{"compound": "gas-phase dissociative ionization e⁻ + c-C3F6 → C3F5⁺ (SMILES F[C]1C(F)(F)C1(F)F) (rearranged) + F + 2 e⁻", "system": "parent molecule: hexafluorocyclopropane", "method": "PBE0-D3(BJ)//ωB97X-D3(BJ)", "thermochemical threshold energy at 0 K [eV]": 11.44}
{"compound": "In₂O₃ (amorphous)", "system": "In atom (bonded to 6 O at 2.11 to 2.37 Å) (the higher in coupling of 2 such), sample 3, generated by quenching, no defect introduced", "method": "r²SCAN", "remark": "such values missed their lab check, which had only other elements; a learned potential made the glass", "quadrupole coupling C_Q of ¹¹⁵In [MHz]": 120, "field-gradient asymmetry η": 0.56}
{"compound": "zinc-blende GaP", "system": "indium-for-gallium substitution (In(Ga)), most stable geometry for each charge state", "method": "r²SCAN", "remark": "not checked against measurements", "isotropic principal value of the elastic dipole (positive if it expands the crystal) (charge 0) [eV]": 5.5}
{"compound": "anatase cell of 8 TiO₂ units with lanthanum replacing 1 of the titanium atoms and 1 Li in the interstices", "system": "relaxed to zero stress, lowest-energy configuration sampled, SG P1, axes as in ideal anatase, a ≤ b", "method": "GGA-PBEsol", "remark": "not checked against measurements; includes local shifts around the defects", "mean polar displacement of Ti along a [Å]": 0.031, "mean polar displacement of Ti along b [Å]": 0.029, "mean polar displacement of Ti along c [Å]": 0.065}
{"compound": "CuAl₂", "space_group": "I4/mcm, #140", "system": "bound He–vacancy pair, with the vacancy on the Cu site,, He surrounded by 10 Al and 3 Cu, one Al atom transferred from the Al to the Cu sublattice", "method": "PBEsol on rescaled r2SCAN geometries", "remark": "not checked against measurements", "binding energy of interstitial He to the vacancy (positive if they attract, without zero-point energy) [eV]": 0.48, "binding energy of interstitial He to the vacancy (positive if they attract, with zero-point energy from r2SCAN) [eV]": 0.48}
{"compound": "rutile TiO₂/GeO₂ (001) superlattice", "system": "alternating 7 and 1 cation planes, relaxed to zero stress, space group C2/m, ideal rutile axes with a ≤ b, single-domain response at constant strain and 0 K", "method": "DFT-LDA", "remark": "the same calculation in r2SCAN+rVV10 missed its lab check; undoped rutile TiO2 comes out much too soft", "permittivity between fields of ±1 MV/cm (normal to the layers)": 147, "polarization induced by 1 MV/cm (normal to the layers) [μC/cm²]": 12.97, "energy density stored at 1 MV/cm (normal to the layers) [J/cm³]": 6.19}
{"compound": "GaH₃⁻ + H₂O⁺ ion-pair channel of gas-phase GaH₃(OH₂) under electron impact", "method": "PBE0-D3(BJ)//ωB97X-D3(BJ)", "remark": "not checked against measurements", "thermochemical threshold energy at 0 K [eV]": 12.50}
{"compound": "decomposition NiI₂* → NiI* + I* over Ni-terminated δ-Ni₂Si(100), indexed with b < a < c", "method": "r2SCAN+rVV10//rev-vdW-DF2", "remark": "the same calculation in rev-vdW-DF2 missed its lab check; no saddle, as the path falls straight to the products; the top lies below the separated reactants or products", "energy of the proposed path's top above the adsorbed reactant [eV]": -0.15}
{"compound": "reaction Me-amd* → CH3NC(CH3)NCH2* + H* on Ru(10-15)", "system": "Me-amd: N,N'-dimethylacetamidinate", "method": "optB88-vdW//rev-vdW-DF2", "remark": "not checked against measurements", "reaction energy (each species adsorbed separately) [eV]": -0.10}
{"compound": "otherwise clean Si(001)-2×1", "system": "reaction SiH2Cl* → SiHCl* + H* (decomposition of an adsorbed fragment; the group's H moves to a surface Si atom that is three or more bonds from its site, and its Si atom bonds to a surface Si atom that is two bonds from its site) at the two atoms of one dimer (Ge-SiH2Cl and Ge-Cl), 2.36 nm² cell", "method": "r2SCAN+rVV10", "remark": "this method missed its lab check on barriers; a lower path may exist; other bonds change too", "activation barrier [eV]": 1.51, "reverse barrier [eV]": 2.42}
{"compound": "a free-standing (010) film of 6 cation layers cut from polar orthorhombic (Pca21) ZrO2", "system": "polar axis c, in-plane lattice relaxed, with areas as cut, bare", "method": "r2SCAN on r2SCAN+rVV10 geometries", "remark": "not checked against measurements", "surface energy (mean of both faces) [J/m²]": 1.84, "energy relative to the bulk monoclinic (P21/c) phase [meV per cation]": 563.3, "energy of the crystal that it was cut from relative to the bulk monoclinic (P21/c) phase [meV per cation]": 50.0, "magnitude of the difference between its faces' vacuum levels [eV]": 0.00}
{"compound": "cubic SiC (3C, F-43m) with 6.25% of the carbon atoms replaced by boron (3.0×10²¹ cm⁻³)", "system": "periodically repeated neutral dopants, lattice constants fixed at the undoped r2SCAN values, no SOC", "method": "LAK on r2SCAN geometries", "remark": "not checked against measurements", "number of free holes per dopant": 1}
{"compound": "metathesis reaction TaBr₅ + AlH₃ → TaHBr₄ + AlH₂Br in the gas phase", "method": "PW6B95-D3(BJ)//ωB97X-D3(BJ)", "remark": "not checked against measurements", "reaction enthalpy at 298 K [kJ/mol]": -43.1}
{"compound": "SbH₂ + I⁺ + 2e⁻ channel in the electron ionization of gas-phase SbH₂I", "method": "B2GP-PLYP-D3(BJ)//ωB97X-D3(BJ)", "remark": "not checked against measurements", "thermochemical threshold energy at 0 K [eV]": 12.38}
{"compound": "amorphous Si₃₆N₂₂C₂₈H₅₄ (SiCN:H, [H] = 39 at.%)", "system": "reaction Si-H + HCl → Si-Cl + H2 of one molecule with one Si-H bond, cleavage of one 1.5 Å bond chosen for a low-lying transition state, between an attacked Si bonded to 1 H, 2 N and 1 C and a leaving H bonded to 1 Si", "method": "PBE0-D3(BJ) on r2SCAN+rVV10 geometries", "remark": "barely checked against measurements; the glass is a bond-switching model; probably about 0.2 eV too low, to judge by coupled cluster on molecules", "transition-state energy (relative to the free gas and the empty glass) [eV]": 0.57, "activation barrier (from the molecule's lowest state beside the bond) [eV]": 0.31}
{"compound": "gas-phase reaction Ta(tBu)F4 → TaF4 + tBu", "method": "a collision-limit estimate on CCSD(T)//PBE0-D3(BJ)", "remark": "not checked against measurements", "log10 of an upper bound on the high-pressure rate constant in s⁻¹ (200 °C)": -8.8, "log10 of an upper bound on the high-pressure rate constant in s⁻¹ (300 °C)": -3.9, "log10 of an upper bound on the high-pressure rate constant in s⁻¹ (400 °C)": -0.4}